HSE06 run on Cu3Al4 (R3m), (11-20) surface, 5.5 Å film (remark: doubtful: the cells may differ in a second way, such as a distortion that only some of them made, so their differences needn't come from the stated change) finished: vacuum work function = 4.19 eV
PBEsol run on hexagonal ordered Hf2CSi0.5Ge0.5 (P-6m2), (11-20) surface plane, 6.5 Å slab (remark: doubtful: the cell's symmetry or starting geometry may have kept it from a lower structure) finished: vacuum work function = 3.40 eV